amorphous InGaZnO4, Zn atom (neighbours O at 1.90, 1.96 and 1.98 Å; nearest metal Zn at 3.14 Å; 2.8 Å from the defect) at interstitial H (charge +1; as a hydroxyl; nearest metals Zn at 2.3 Å, Ga at 2.4 Å, Zn at 2.8 Å, In at 3.0 Å and Ga at 3.1 Å) by LAK on r2SCAN geometries (remark: such values missed their lab check; a learned potential made the glass; the structure isn't a minimum in HSE06; includes a lasting rearrangement of the glass) => ⁶⁷Zn quadrupolar coupling constant C_Q 34.3 MHz, electric field gradient asymmetry parameter 0.62